Calculated properties

- YbMg2Sb2 (P-3m1, No. 164), (0001) face, 14.8 Å film: DFT-PBEsol (remark: 4f levels left out) electron affinity 2.82 eV